Calculated properties

Task: estimate the SevenNet-0 (machine-learned potential) result for GeSiO4 (Cmmm) (+1.5% shear strain between [010] and [100]).
Answer: elastic strain energy 0.485 meV atom⁻¹ and shear stress component 1.172 GPa

Task: estimate the CHGNet 0.3.0 (machine-learned potential) result for CoCu (P-6m2) (+1% uniaxial strain along [11-20]).
Answer: elastic strain energy 0.247 meV atom⁻¹ and applied uniaxial stress (σ > 0 for tension) 0.769 GPa